Simulation summary

## [Al(C2O4)3]³⁻ in aqueous solution, octahedral, singlet, ligand bound by 6 carboxyl O; ligand, in any protonation state: oxalate
B3LYP-D4/C-PCM with no outer waters results
bond length from Al to the ligand's carboxyl O: 1.905 Å

## aqueous [Al(C6H13NO4)(OH)(H2O)4]²⁺, octahedral, singlet, ligand bound by 1 carboxyl O, protonated at alcohol O ×2 and amine N; ligand, in any protonation state: bicinate
B3LYP-D4/C-PCM with no outer waters results
bond length from Al to the ligand's carboxyl O: 1.879 Å
bond length from Al to hydroxide: 1.777 Å
shortest bond length from Al to water: 1.943 Å
longest bond length from Al to water: 1.971 Å